{"compound": "Rh6BaGe4", "space_group": "P-6m2, No. 187", "method": "SOGGA", "density of states within about 0.4 eV of the Fermi level [states/eV per atom]": 0.438}
{"compound": "Sc6Ge2PTe3", "space_group": "C2/m, No. 12", "system": "neutral Te vacancy defect (site 1 of 2), periodic cell with 36 atoms", "method": "r²SCAN", "density of states within about 0.4 eV of the Fermi level [states/eV per atom]": 0.348}
{"compound": "Zn2Zr3Sc2", "space_group": "R3m, No. 160", "system": "neutral Zn vacancy defect (next to 4 Sc, 3 Zn and 4 Zr), periodic cell with 28 atoms", "method": "PBEsol", "density of states within about 0.4 eV of the Fermi level [states/eV per atom]": 0.844}
{"compound": "Mo2NbHf3N6", "space_group": "R3, No. 146", "system": "neutral N vacancy defect (site 1 of 2), periodic cell with 48 atoms", "method": "HSE12s", "density of states within about 0.4 eV of the Fermi level [states/eV per atom]": 0.231}
{"compound": "Cr8WNb3", "space_group": "P3m1, No. 156", "system": "Zr replacing Nb (next to 12 Cr, 3 Nb and 1 W), site fraction 1/9", "method": "OFR2", "density of states within about 0.4 eV of the Fermi level [states/eV per atom]": 1.141}
{"compound": "Ti5Si3O", "space_group": "P63/mcm, No. 193", "system": "Zr replacing Ti (8-fold site), Zr doping level: 5%", "method": "MS-B86bl", "density of states within about 0.4 eV of the Fermi level [states/eV per atom]": 0.517}
{"compound": "SrIrIn6", "space_group": "Pmma", "method": "r²SCAN+SOC", "density of states within about 0.4 eV of the Fermi level [states/eV per atom]": 0.290}
{"compound": "Cu2C3S3", "space_group": "P-1", "method": "HSE06", "density of states within about 0.4 eV of the Fermi level [states/eV per atom]": 0.126, "shear modulus (Hill average) [GPa]": 22.56, "Young's modulus (Hill average) [GPa]": 59.17, "Poisson's ratio (Hill average)": 0.311}
{"compound": "CuV12Ge3", "space_group": "Pmmm, No. 47", "system": "neutral vanadium vacancy defect (site 1 of 5), periodic cell with 32 atoms", "method": "HSE06", "density of states within about 0.4 eV of the Fermi level [states/eV per atom]": 0.718}
{"compound": "Nb2ScSi2", "space_group": "P4/mbm, No. 127", "system": "neutral Si vacancy defect, periodic cell with 30 atoms", "method": "LDA", "density of states within about 0.4 eV of the Fermi level [states/eV per atom]": 0.677}
{"compound": "Ru6Al5P", "space_group": "C2/m", "system": "Ga substituting for Al (site 2 of 3), 1 in 10", "method": "PBEsol", "density of states within about 0.4 eV of the Fermi level [states/eV per atom]": 0.580}
{"compound": "Ge4Si9C", "space_group": "Cm, No. 8", "method": "BEEF-vdW", "density of states within about 0.4 eV of the Fermi level [states/eV per atom]": 0.055}
{"compound": "B20 AlPt", "space_group": "P213, No. 198", "system": "vanadium replacing Pt, site fraction 1/16", "method": "r²SCAN", "density of states within about 0.4 eV of the Fermi level [states/eV per atom]": 0.199, "spin polarisation near the Fermi level [%]": 15.01, "net spin moment of the cell [μB]": 3.222, "largest spin moment on one atom [μB]": 2.385}
{"compound": "L12 Ru3Nb", "space_group": "Pm-3m, No. 221", "system": "Zr replacing Ru, site fraction 1/24", "method": "r²SCAN+rVV10", "density of states within about 0.4 eV of the Fermi level [states/eV per atom]": 1.028}
{"compound": "Al2Sc6N", "space_group": "Fm-3m, No. 225", "method": "optB88-vdW", "density of states within about 0.4 eV of the Fermi level [states/eV per atom]": 0.852}
{"compound": "Al2Cu2Co", "space_group": "I4/mmm, No. 139", "method": "PBEsol+SOC", "density of states within about 0.4 eV of the Fermi level [states/eV per atom]": 0.787, "largest spin moment on one atom [μB]": 1.450, "largest orbital moment on one atom, in size [μB]": 0.105}
{"compound": "Cu3NiCo6", "space_group": "P3m1, No. 156", "system": "Pd replacing Cu (site 1 of 3), Pd doping level: 16.7%", "method": "OFR2", "density of states within about 0.4 eV of the Fermi level [states/eV per atom]": 0.867, "spin polarisation near the Fermi level [%]": -61.41, "net spin moment of the cell [μB]": 21.85, "largest spin moment on one atom [μB]": 1.792}
{"compound": "GaCrTa", "space_group": "C2/m, No. 12", "method": "HSE12", "density of states within about 0.4 eV of the Fermi level [states/eV per atom]": 0.295}
{"compound": "Ag3Hg", "space_group": "Pm-3m", "system": "Ga substituting for Hg, 1 in 8", "method": "PBEsol", "density of states within about 0.4 eV of the Fermi level [states/eV per atom]": 0.269}
{"compound": "Ir3Ru", "space_group": "Pm-3m, No. 221", "system": "neutral B in an interstitial position, periodic cell with 32 atoms", "method": "HSE06", "density of states within about 0.4 eV of the Fermi level [states/eV per atom]": 0.680}
{"compound": "ordered InP0.5Sb0.5", "space_group": "P-1, No. 2", "system": "neutral P vacancy defect (5-fold site), periodic cell with 36 atoms", "method": "PBEsol", "density of states within about 0.4 eV of the Fermi level [states/eV per atom]": 0.368}
{"compound": "Au3Co2Ti3", "space_group": "P-62m, No. 189", "method": "HSE06", "density of states within about 0.4 eV of the Fermi level [states/eV per atom]": 0.414}
{"compound": "Ga2ZnCuRh4", "space_group": "P4/mmm, No. 123", "system": "neutral Zn on the Rh site, periodic cell with 32 atoms", "method": "r²SCAN+D3(BJ)-ATM", "density of states within about 0.4 eV of the Fermi level [states/eV per atom]": 0.462}
{"compound": "Fe2NbBa3O9", "space_group": "P-3m1, No. 164", "method": "r²SCAN", "density of states within about 0.4 eV of the Fermi level [states/eV per atom]": 0.145, "spin polarisation near the Fermi level [%]": 46.76, "largest spin moment on one atom [μB]": 3.758}
{"compound": "Te", "space_group": "Pm-3m, No. 221", "system": "I on a lattice site, site fraction 1/64", "method": "r²SCAN", "density of states within about 0.4 eV of the Fermi level [states/eV per atom]": 0.569}
{"compound": "Mo5TiGe2", "space_group": "P-4m2, No. 115", "system": "neutral Mo vacancy defect (next to 4 Ge, 8 Mo and 2 Ti), periodic cell with 32 atoms", "method": "r²SCAN", "density of states within about 0.4 eV of the Fermi level [states/eV per atom]": 0.540}
{"compound": "InPtV6", "space_group": "Pm-3, No. 200", "system": "Pd replacing Pt, site fraction 1/4", "method": "r²SCAN+D3(BJ)+SOC", "density of states within about 0.4 eV of the Fermi level [states/eV per atom]": 1.180}
{"compound": "FeCr3Mo2", "space_group": "R-3m, No. 166", "system": "Pb replacing Mo, site fraction 1/8", "method": "r²SCAN", "remark": "doubtful: the cells may be in different spin or electronic states, so their differences needn't come from the stated change", "density of states within about 0.4 eV of the Fermi level [states/eV per atom]": 0.935}
{"compound": "AgFe2S3", "space_group": "Cmce, No. 64", "system": "Bi replacing S (4-fold site), site fraction 1/12", "method": "PBEsol", "remark": "doubtful: it relaxed to a cell whose proportions differ from the given one's by over 8%", "density of states within about 0.4 eV of the Fermi level [states/eV per atom]": 0.740, "spin polarisation near the Fermi level [%]": -4.29, "net spin moment of the cell [μB]": 0.904, "largest spin moment on one atom [μB]": 0.494}
{"compound": "SnIr2La5", "space_group": "Fmmm, No. 69", "system": "neutral La vacancy defect (3-fold site), periodic cell with 32 atoms", "method": "HSE06", "density of states within about 0.4 eV of the Fermi level [states/eV per atom]": 0.746}
{"compound": "SnGe13", "space_group": "P1", "system": "As substituting for Ge (site 12 of 13), 1 in 26", "method": "PBEsol", "density of states within about 0.4 eV of the Fermi level [states/eV per atom]": 0.176}
{"compound": "WTa15", "space_group": "Pm-3m, No. 221", "method": "HSE06", "density of states within about 0.4 eV of the Fermi level [states/eV per atom]": 1.041}